DFT results

TaGaBa2O6 (P4/mmm)
functional: SCAN+rVV10
theoretical electronic band gap: 1.52 eV